First-principles data

When NiCu (space group P-6m2, no. 187) is calculated with DFT-PBEsol, the average band velocity magnitude at E_F is 3.468 10⁵ m/s. We ran r2SCAN+D3(BJ)-ATM on face-centered cubic actinium (remark: doubtful) and found that its average band velocity magnitude at E_F is 4.066 10⁵ m/s. We ran DFT (LDA) on YPb3 (space group Pm-3m, no. 221) and found that its average band velocity magnitude at E_F is 5.787 10⁵ m/s. When WC-type vanadium mononitride (space group P-6m2, no. 187) is calculated with DFT-PBE, the average band velocity magnitude at E_F is 2.424 10⁵ m/s. We ran DFT (LDA) on NiAg (space group R-3m) and found that its average band velocity magnitude at E_F is 3.020 10⁵ m/s. We ran LDA (VWN) on B2 MnPd (remark: not the ground state; doubtful) and found that its average band velocity magnitude at E_F is 4.621 10⁵ m/s. When ordered Cs0.5Rb0.5 (space group P4/mmm, no. 123) is calculated with DFT-PBE (remark: doubtful), the average band velocity magnitude at E_F is 4.547 10⁵ m/s. When zirconium mononitride (ZrN) (space group P63/mmc, no. 194) is calculated with DFT-r2SCAN (remark: doubtful), the average band velocity magnitude at E_F is 5.990 10⁵ m/s.